Calculated properties

Mo [#229], foreign Ga atom on the (110) crystal face, referenced to substitutional Ga on a mid-terrace Mo site in the topmost layer, unreconstructed stepped (5 4 -1) with 11.5 Å terraces and step edges parallel to [1-11], one Ga every 8.1 Å along the step direction by DFT (PBEsol) (remark: not checked against measurements) => E_site (solute replacing Mo at the step edge) -0.21 eV, site energy of the solute embedded in the lower terrace in place of a top-layer molybdenum atom at the step foot 0.84 eV, site energy as a step-attached adatom (extra Mo atom referenced to the bulk) 0.02 eV, site energy as a terrace adatom (extra Mo atom referenced to the bulk) 0.81 eV
aminated monoclinic HfO2(001), with 3.8 bridging NH2 and 3.8 bridging OH per nm², F atom (in F5W; bonded to W, and to Hf of the surface) of reacted WF6 (split into F5H2NW (with NH2 from the slab, on Hf and O) and F (on Hf)), coverage 0.95 per nm² by HSE06 ΔSCF on r²SCAN+rVV10 geometries (remark: its lab check passed, but had no case like this; the surface is metastable, as it has a lower form; other products may be lower) => F 1s core-level binding energy (CLBE, from the surface's pre-adsorption vacuum level, aligned to one measured peak) 689.26 eV
monoclinic (P21/c) ZrO2 with Sn on 6.25% of the cation sites, clamped to the polar phase's (001) plane at +2% biaxial strain, in its own lowest orientation, one quasi-random Zr30Sn2O64 cell by r²SCAN+rVV10 => mean BEC of Sn 4.57 e, mean BEC of Zr 5.29 e, mean BEC of O -2.62 e
adsorbate-free buckled-dimer Ge(100)-p(2×2) surface, one impact of a neutral 25 eV Ar atom, normal incidence aimed 1.00 Å from one Ge and 1.57 Å from another, these lying 1.6 Å and 3.0 Å below the top respectively, slab at 0 K by r²SCAN molecular dynamics (remark: not checked against measurements; one trajectory, not a mean) => outgoing kinetic energy of the scattered argon projectile 2.50 eV, Ar energy retention on reflection 10.0 %, Ar reflection angle (from the surface normal) 24 °, scattering angle θ of reflected argon (from the direction of incidence) 156 °
amorphous In-Ga-O with In:Ga = 1:1, In atom (bonded to 6 O at 2.13 to 2.28 Å), quenched, defect-free, sample ID 7 by LAK on r²SCAN geometries (remark: such values missed their lab check, which had only other elements; a learned potential made the glass) => C_Q(¹¹⁵In) 124 MHz
α-cristobalite SiO2(101) with 4.9 single silanols per nm², gain peak (mostly the O-H stretch of hydrogen-bonded OH bonded to Si) in the infrared difference spectrum (after less before, reacting groups only, field normal to the surface, 20 cm-1 line width) of the step O-H* + Hf(MeCp)2Me(OMe) → O-Hf(MeCp)2Me* + MeOH, 1.6 nm² cell by r²SCAN+rVV10 (remark: such values missed their lab check in r2SCAN+rVV10; the product may have lower forms) => wave number (harmonic) 3594 cm-1
InGaZnO4 in the amorphous phase, Zn atom (bonded to 4 O; to 5 O without the defect; 3.42 Å from the defect) at an O vacancy holding two H (charge 0; as one H on metal and a hydroxyl; the missing O was bonded to 3 In; nearest metals In at 2.0 Å, In at 2.2 Å, In at 2.3 Å, Zn at 3.0 Å and In at 3.2 Å) by HSE06 on r²SCAN geometries (remark: such values missed their lab check; a learned potential made the glass; includes a lasting rearrangement of the glass) => zinc-67 quadrupolar coupling C_Q -33.7 MHz
wurtzite AlN [P63mc], Pd on Al's site, charge +2, spin 1/2, about Cs symmetry, nucleus: N with 3 Al at 1.94 to 1.96 Å and 1 Pd at 1.96 Å, 1.96 Å from the atom with the most spin by r²SCAN on HSE06 geometries => ¹⁴N NQCC 5.54 MHz, spin-up minus spin-down electron count in the atom's Voronoi cell 0.055 electrons
alpha-Al2O3 [R-3c], Hf on Al's site next to interstitial H, charge -1, spin 1/2, about C1 symmetry, nucleus: O with 3 Al at 1.83 to 1.88 Å and 1 Hf at 2.07 Å, 2.07 Å from the atom with the most spin by HSE06 hybrid DFT => Fermi contact hyperfine coupling a_iso of ¹⁷O 0.79 MHz, anisotropic ¹⁷O hyperfine coupling constant b (A∥ = a + 2b) -5.89 MHz, ¹⁷O quadrupolar coupling constant C_Q 2.43 MHz, EFG asymmetry parameter η 0.38, spin-up minus spin-down electron count in the atom's Voronoi cell 0.059 electrons, spin-up minus spin-down p occupation in the atom's PAW sphere 0.014 electrons
clean Ru(0001), W atom (in C5O5W; bonded to 5 C, and to 3 Ru of the surface) of the adsorbed product of the step W(CO)6 → W(CO)5* + CO*, areal coverage of 0.99 per square nanometer by RPBE ΔSCF on r²SCAN+rVV10 geometries (remark: its lab check passed, but had no case like this; its calibration, in a metal, may not carry over; the product may have lower forms; less sure for a transition metal in a compound) => binding energy of the W 4f7/2 photoemission line (zero at the Fermi level, calibrated using one measured line) 31.15 eV
SiO2 on InGaZnO4 (both amorphous, model 2), Si atom (bonded to 3 O at 1.60 to 1.63 Å and 1 N at 1.74 Å; bonded to the added N; 3.3 Å into the amorphous SiO2 from the interface) at an O vacancy with added N (charge +1; 1.6 Å into the amorphous SiO2 from the interface) in a stack by r²SCAN ΔSCF on HSE06 geometries (remark: atoms' shifts narrowly missed their lab check; one small model of the interface; the frozen core made Si's shifts 12% too large in test molecules) => Si 2p binding energy shift relative to the average inside the defect-free amorphous SiO2 -0.06 eV
elementary step CCH2CHCC* + * → CCHCHCC* + H* on Ir(100) by rev-vdW-DF2 (remark: not checked against measurements) => ΔE_r (each adsorbed species calculated separately) -0.13 eV
amorphous Ga-Zn-O with Ga:Zn = 2:1, Zn atom (bonded to 4 O; 3.87 Å from the defect) at an O vacancy (charge 0; the missing O was bonded to 2 Ga and 1 Zn; nearest metals Ga at 1.5 Å, Ga at 1.6 Å, Zn at 1.6 Å, Zn at 3.7 Å and Ga at 3.8 Å) by r2SCAN meta-GGA (remark: such values missed their lab check; a learned potential made the glass; the sign means little, as η is near 1) => zinc-67 quadrupolar coupling C_Q -20.5 MHz, EFG asymmetry parameter η 0.98
amorphous Ga-Zn-O with Ga:Zn = 5:1, O atom (bonded to 2 Ga and 1 Zn; 2.89 Å from the defect) at an O vacancy (charge +2; the missing O was bonded to 3 Ga; nearest metals Ga at 2.0 Å, Ga at 2.1 Å, Ga at 2.7 Å, Ga at 2.9 Å and Ga at 3.3 Å) by LAK on r²SCAN geometries (remark: such values missed their lab check; a learned potential made the glass; includes a lasting rearrangement of the glass) => electric quadrupole coupling constant C_Q of the O-17 nucleus 5.67 MHz
amorphous In-Ga-O with In:Ga = 1:5, O atom (bonded to 1 In and 2 Ga; 3.15 Å from the defect) at an O vacancy holding one H (charge +1; as H on metal; the missing O was bonded to 1 In and 2 Ga; nearest metals Ga at 1.9 Å, Ga at 2.1 Å, In at 2.2 Å, Ga at 3.6 Å and Ga at 3.6 Å) by LAK on r²SCAN geometries (remark: such values missed their lab check; a learned potential made the glass; the sign means little, as η is near 1) => electric quadrupole coupling constant C_Q of the O-17 nucleus -5.17 MHz
clean Pd(111), surface Pd atom (bonded to 9 Pd, and to F of the adsorbate; level with the adsorbate-free surface's top heavy atom; one of 6 alike) beside reacted XeF2 (split into Xe (on Pd) and 2 × F (on Pd)), areal coverage of 0.95 per square nanometer by r²SCAN+rVV10 (remark: other products may be lower) => Pd-Pd bond length (min) 2.67 Å, maximum bond distance r_max(Pd–Pd) 2.85 Å, Pd–F bond length to the adsorbate 2.21 Å
short-circuited TiN(111)/Al0.67Sc0.33N(0001)/TiN(111) capacitor with a wurtzite film and Ti-terminated electrodes, 8 cation planes, ordered zigzag-chain alloy, strained rock-salt TiN (film lattice), abrupt monodomain, Mo replacing the metal of the top electrode's first plane, P toward the top interface by TASK on r²SCAN+rVV10 geometries (remark: not checked against measurements; the electrode is strained by up to 5.6%) => out-of-plane electric field in the film (negative when opposite to the polarization) 6.6 MV/cm
Aurivillius-phase SrBi2Ta2O9 [Cmc21], Gd on Ta's site by HSE06 hybrid DFT (remark: the host's gap is unsure; 4f levels left out) => (0/2−) level relative to the valence band maximum 1.23 eV, (0/2−) level's depth below the conduction band minimum 2.53 eV
monoclinic O2Zr [#14], substitutional niobium on the zirconium site next to substitutional carbon on the oxygen site, charge +3, on the O site with 3 Zr at 2.05 to 2.16 Å, atom: C with 2 O at 1.49 to 1.50 Å, 1 Nb at 2.03 Å and 2 Zr at 2.41 to 2.81 Å, part of the defect by HSE06 ΔSCF on r²SCAN geometries (remark: such values missed their lab check) => ΔE_B(C 1s) relative to C_i (q = +4) -6.10 eV
Pt [Fm-3m], Rh on Pt's site at the coherent twin boundary on (111) by PBEsol on r²SCAN geometries (remark: not checked against measurements) => segregation energy at the site closest to the fault plane (negative = bound) 0.007 eV, minimum segregation energy among sites near the fault, negative if attractive -0.013 eV
near-interface O vacancy in SiO2/Si(110), 5.0 Å into the amorphous SiO2 from interface 1, total charge 0, reaction: Si-Si + H2 → Si-H + H-Si by HISS + transition-state theory with a kT/h prefactor (remark: one path at one site in one model; not checked against measurements) => common logarithm of the forward rate coefficient in s⁻¹, with zero-point correction, at 125 °C -15.0, common logarithm of the forward rate coefficient in s⁻¹, with zero-point correction, at 400 °C -3.4, log10 of the ZPE-corrected reverse rate constant in s⁻¹ at 125 °C -22.5, log10 of the ZPE-corrected reverse rate constant in s⁻¹ at 400 °C -7.8
amorphous Ta2O5 surface at a coverage of 4.7 OH per nm², N atom (in C4H12HfN2; bonded to 2 C and Hf; one of 2 alike) of the adsorbed product of the step O-H* + O-Hf(NMe2)3* → (O)2Hf(NMe2)2* + HNMe2 (earlier: Hf(NMe2)4 binds at O-H and loses NMe2 as HNMe2), areal coverage of 0.79 per square nanometer by r²SCAN ΔSCF on r²SCAN+rVV10 geometries (remark: its lab check passed, but had no case like this; one small patch, and a learned potential made the glass; the surface is metastable, as it has a lower form; the product may have lower forms) => N 1s core-level binding energy (CLBE, from the surface's pre-adsorption vacuum level, aligned to one measured peak) 402.60 eV
orthorhombic Hf0.5Zr0.5O2(100) on amorphous SiO2, O atom (bonded to 2 Hf at 2.06 to 2.36 Å and 2 Zr at 2.14 to 2.28 Å; 2.4 Å from the defect's centre; 5.4 Å into the orthorhombic Hf0.5Zr0.5O2 from the interface) at an O vacancy (charge +1; spin moment 1 μB; 4.5 Å into the orthorhombic Hf0.5Zr0.5O2 from the interface) in a stack by HSE06 ΔSCF (remark: atoms' shifts narrowly missed their lab check; one small model of the interface; the alloy is an ordered stand-in; the mean of any spin-split line) => XPS binding-energy shift of O 1s from the same atom's defect-free value 0.24 eV
aqueous cleavage of the Si-N bond of the silicon-rich nitride cluster model Si(SiH3)2(NH2)-NHSiH3 by HF2⁻, plus 3 explicit H2O, etchant conc. 1 M, proceeding associatively by PBE0-D3(BJ)/SMD//B3LYP-D4 (remark: this method missed its lab check; the change with temperature is unreliable; probably overstates the barrier, as another protonated group would leave first; ωB97M-V's Si-N barriers are far below those from measured etch rates) => log10 of the reaction rate per bond in 1/s from the Eyring equation at 80 °C with 1 M etchant 4.2